Computed values

Task: estimate the r2SCAN+rVV10 result for AlBN2 (No. 8) (remark: doubtful: it includes the strain energy of another functional's geometry).
Answer: formation energy -0.96 eV/atom